Within DFT (r2SCAN), the (110) APB in AlSb (F-43m) (laterally translated relative to the ideal structure, repeat distance of 30 Å) (remark: not checked against measurements) is found to have a computed band gap without the fault of 1.503 eV.

Within PBEsol ΔSCF on r2SCAN+rVV10 geometries, a Cl atom (bonded to Si, and to Ru of the surface; Cl-Si 2.39 Å, Cl-surface Ru 2.41 Å; one of 2 alike) of intact adsorbed Si2Cl6 on Ru(0001), with a quarter layer of O in hcp hollows (2×2) (coverage 0.99 per nm²) (remark: not checked against measurements; at best metastable, as a reacted form is lower) is found to have a core-level Cl 2p3/2 binding-energy shift (relative to Cl bonded to Si in gaseous Si2Cl6, after adding the adsorbate-free surface's work function) of -2.76 eV.